[r2SCAN+rVV10] PbBi2S4 in R-3m, sheet, 2 layers: cleavage energy = 0.3 J/m2
[HSE06] Co3Al3Si in R-3m, neutral Si interstitial, 28-atom cell (remark: doubtful): net spin moment of the cell = 7.895 μB
[r²SCAN] MgLaCuGa in F-43m, In substituting for Mg, 1 in 8: substitution energy = -0.2 eV
[r²SCAN] IrCo3Ni4 in C2/m: density of states within about 0.4 eV of the Fermi level = 1.003 states/eV per atom, spin polarisation near the Fermi level = -61.62 %, largest spin moment on one atom = 2.002 μB
[r²SCAN] Ti5Te4(101) in I4/m, no. 87, thickness t = 6.9 Å: surface energy = 1.1 J/m2
[GGA-PBEsol] KIn2ClBr2(110) in I4/mmm, no. 139, thickness t = 9.6 Å: electron affinity = 2.7 eV
[GGA-PBEsol] K3VO4 in I-42m, (100) surface, 11.1 Å film: ionization potential = 4.6 eV
[rSCAN] LaFeAl2O6 in R3, no. 146 (remark: not the ground state; doubtful: it includes the strain energy of another functional's geometry): formation energy = -3.0 eV/atom